{"formula": "PdPt₂", "sg": "P6₃/mmc", "xc": "DFT-r2SCAN", "B_0 [GPa]": 242}
{"formula": "AgHgInS3", "sg": "C2221", "case": "(100) surface", "xc": "r2SCAN+rVV10", "surface formation energy [J/m^2]": 0.29}